bare Ru(0001) slab, tetrakis(dimethylamido)hafnium adsorbed on a full inhibitor layer of 2,2,6,6-tetramethyl-3,5-heptanedione (enol) (bound by Hthd → C11H19O2* + ½ H2; 1.9 per nm²), less one molecule per cell,, 1.57 nm² of surface per supercell by transition-state theory on optB88-vdW//r2SCAN+rVV10 (remark: not checked against measurements; with estimated vibrations) → activation energy of non-dissociative desorption at 250 °C (Arrhenius) 1.47 eV, log10 of the molecular desorption rate constant in s⁻¹ at 150 °C 6.0, log10 of the molecular desorption rate constant in s⁻¹ at 250 °C 9.4, log10 of the molecular desorption rate constant in s⁻¹ at 350 °C 11.7
bare Mo(110) slab, TaCl5 adsorbed on a full inhibitor layer of (dimethylamino)trimethylsilane (bound by SiMe3(NMe2) → SiC5H14N* + ½ H2; 2.0 per nm²), 1.54 nm² of surface per supercell by transition-state theory on r2SCAN+rVV10 (remark: not checked against measurements; with estimated vibrations) → activation energy of non-dissociative desorption at 400 °C (Arrhenius) 1.00 eV, log10 of the frequency factor for molecular desorption in s⁻¹ at 400 °C 17.6, log10 of the molecular desorption rate constant in s⁻¹ at 250 °C 8.0, log10 of the molecular desorption rate constant in s⁻¹ at 400 °C 10.1, log10 of the molecular desorption rate constant in s⁻¹ at 550 °C 11.5